## amorphous SiO$_2$ with 4.1 OH per 100 Å² of surface, reaction O-H* + Ru(C6H6)(chd) → O-Ru(chd)(C6H6·H)* (Ru(C6H6)(chd) = (benzene)(1,3-cyclohexadiene)ruthenium), 1.45 nm² surface unit cell
r²SCAN+rVV10 results
remark: this method missed its lab check on barriers; a lower path may exist; one patch of a glass that a learned potential made; the slab has a lower form
activation energy E$_a$ referenced to the adsorbed state: 1.84 eV
transition-state level, with the zero of energy at the separated reactants: 0.76 eV

## bare Si(100) with asymmetric dimers in a p(2×2) arrangement, reaction Ti(NMe2)4 → Ti(NMe2)3* + NMe2* (dissociative adsorption), surface cell area 1.18 nm²
RPBE//r²SCAN+rVV10 results
remark: r2SCAN+rVV10 missed its lab check on barriers; a lower path may exist; crowded by its periodic images
E$_a$ (relative to the adsorbed state): 0.21 eV
ΔE‡ measured from the infinitely separated reactants: -0.55 eV
activation energy of the reverse reaction: 0.47 eV